Computed values

compound, symmetry, case, theory, remark, result, measured
AlB2-type ScB2, P6/mmm, "Pb substituting for Sc, 4.17% Pb", HSE06 hybrid DFT, -, D(E) averaged from about 0.4 eV below to about 0.4 eV above E_F 0.221 states/eV per atom, -
tetragonal TaVW4, P4/mmm, -, MACE-MPA-0 (machine-learned potential), -, elastic constant C44 83.19 GPa; Poisson's ratio (Hill) 0.349; polycrystalline longitudinal sound velocity 5.274 km/s; transverse wave speed c_T in a polycrystalline solid 2.539 km/s; θ_D^el 337.0 K, -
HfPd6Ag, P4/mmm, "Au substituting for Ag, 1 in 4", PBEsol+DMFT, -, highest long-lived on-site d-electron moment in the paramagnetic (PM) phase 0.035 μB; largest instantaneous d-shell moment m_inst 0.604 μB, -
orthorhombic HfNiGe2(100), Pmn2_1, 3.9-Å-thick slab, DFT (PBEsol), -, D(E) averaged from about 0.2 eV below to about 0.2 eV above E_F 0.418 states/eV per atom, -
SbS2, -, "substitutional selenium on the sulfur site (next to 1 Sb) in a sheet, 1/20 substitution", DFT (PBEsol), -, ionization potential (IP) 4.75 eV, -
ZnSiO3, Ibam, -, PBEsol+D3, doubtful: it includes the strain energy of another functional's geometry, ΔE_f -2.27 eV/atom, "ZnSiO3 (orthorhombic, Pbca): formation enthalpy -1232 kJ/mol, or -2.554 eV/atom"
orthorhombic GaAl2As2Sb, Imm2, "neutral aluminum-on-antimony antisite, supercell size: 30 atoms, reference: pure elements", PET-MAD-S 1.6 (machine-learned potential), -, defect formation energy 2.48 eV, -
rhombohedral MgRh2Bi4(10-11), R-3m, 3.9-Å-thick slab, DFT (PBEsol), -, work function 4.22 eV, -
hexagonal La2Ni2AsP(11-20), P-6m2, 6.1-Å-thick slab, HSE06 hybrid DFT, doubtful: this k-mesh is coarse for a metal, ionization potential (IP) 3.53 eV, -
rhombohedral Y4RuCu2Zn, R-3m, "substitutional cobalt on the copper site, 1/8 substitution", DFT (PBEsol), -, substitution energy 0.35 eV, -
monoclinic MnAlTe4, P2/m, "atomically thin sheet, 2-layer slab", rev-vdW-DF2, -, net magnetization 0.45 μB per atom, -
trigonal Rh2Ga2Ge(10-10), P-3m1, 10.7-Å-thick slab, r2SCAN+D3(BJ)-ATM, -, E_surf 1.72 J/m^2, -
Sr3Au2Ge2, -, "thin film exposing the (001) face, thickness t ≈ 14 Å (ordered-cell indices), Ca substitution at the outermost Sr sites", r2SCAN meta-GGA, -, work function 3.43 eV, -
Si5Ge3Sn2, Imm2, -, HSE06 hybrid DFT, -, theoretical max. energy gap near E_F 0.561 eV; theoretical occupied-unoccupied gap 0.561 eV, -
monoclinic La2NiGaO6, C2/m, "neutral oxygen vacancy (site 2 of 2), supercell size: 40 atoms, reference: pure elements", r2SCAN meta-GGA, -, defect formation energy 2.74 eV, -
trigonal SrCa3Cu4, P3m1, -, r2SCAN meta-GGA, -, a-axis lattice constant 4.188 Å; length of lattice vector c 14.53 Å; theoretical density 3.477 g cm⁻³; mean distance to the closest neighbouring atom 2.743 Å; shortest interatomic distance 2.418 Å, -
monoclinic Cs5Br3I2, C2/m, "neutral interstitial fluorine atom, 30-site supercell", HSE06 hybrid DFT, -, net magnetic moment of the simulation cell (spin only) 1 μB; maximum atom-resolved spin moment 0.217 μB, -
orthorhombic NaCa3Bi2H(100), Immm, 4.6-Å-thick slab, HISS+SOC, -, ionization potential (IP) 3.16 eV, -
tetragonal MgSc2Hf, P4/mmm, "neutral scandium vacancy, supercell size: 48 atoms, reference: pure elements", r2SCAN meta-GGA, -, defect formation energy 2.16 eV, -
trigonal Sc2AuGa3, P3m1, "neutral interstitial scandium, 36-site supercell", HSE06 hybrid DFT, -, D(E) averaged from about 0.4 eV below to about 0.4 eV above E_F 0.275 states/eV per atom, -
tetragonal GaAl4P2As3, I-4m2, "neutral arsenic vacancy (site 2 of 2), 50-site supercell", HSE06 hybrid DFT, -, theoretical max. energy gap near E_F 0.685 eV; theoretical occupied-unoccupied gap 0.613 eV; net magnetic moment of the simulation cell (spin only) 1 μB; maximum atom-resolved spin moment 0.066 μB, -
Hf2Zr2SeS3Te4, Cm, -, r2SCAN+D3(BJ), -, avg. distance from Se to its 3 NNs 2.716 Å; avg. distance from S to its 3 NNs 2.592 Å, -
monoclinic TaWMo2N4, C2, "neutral nitrogen vacancy (next to 3 Mo, 2 Ta and 1 W), supercell size: 24 atoms, reference: pure elements", HSE06 hybrid DFT, doubtful: it includes the strain energy of another functional's geometry, defect formation energy 0.75 eV, -
hexagonal Ti5P3, P6_3/mcm, "neutral phosphorus vacancy, 32-atom host supercell, P-rich regime", DFT (PBEsol), -, defect formation energy 4.31 eV, -